| Formula | Space group | System | Theory | Remark | Result |
|---|---|---|---|---|---|
| TiV₂Ru | F4̄3m | - | mBEEF | - | E_f -0.33 eV/atom |
| Al4P2AsSb | Pmm2 | at 1.5 GPa | PBEsol | - | min. optical phonon freq. at Γ (imag. as negative) 64.67 cm-1; mean phonon thermal conductivity κph at a temperature of 300 K 27.55 W/mK; average κL at 300 K (isotopically pure) 27.91 W/mK |
| KHfF₅ | Immm | - | LDA | doubtful | effective mass of electrons 2.23 m_e |
| K₂ScH₅ | P4/mmm | - | DD-RSH-CAM | - | computed energy band gap 5.85 eV |
| K₂SeO₃ | P3̄m1 | - | r2SCAN | - | mean atomic volume 19.1 Å³ per atom |
| VW2S4 | C2/m | - | WC | - | electronic density of states near the Fermi level (within about 0.2 eV) 0.468 states/eV per atom; spin polarization P close to the Fermi level 14.91 %; largest local spin magnetic moment μ_spin 2.334 Bohr magnetons |
| cubic K2SiH6 | Fm-3m | - | r²SCAN+D3(BJ) | - | computed direct gap Eg,dir 2.962 eV |
| RuB | Immm | - | PBEsol | without LO-TO splitting | highest Γ-point phonon frequency 803 cm-1 |